## α-cristobalite SiO2(101) surface with 4.9 single silanols/nm², etch step (*CH2)(*O)2SiF + CH3F(g) → (*CH2)(*O)SiF2 + *OCH3 (CH3F breaking the Si-O back bond; CH2 in place of one of the site's O neighbours), 1.63 nm² cell
HSE06-D3(BJ)//r2SCAN+rVV10 results
theoretical E_gap (thin slab, incl. surface states, before reaction): 7.75 eV
slab HOMO energy vs. vacuum before the reaction step: -9.10 eV
energy of the lowest unoccupied state of the initial slab, referenced to vacuum: -1.35 eV
theoretical transition-state bandgap of the thin slab with surface states: 4.12 eV
theoretical HOMO–LUMO gap of the thin slab with the reaction products adsorbed, including surface states: 7.26 eV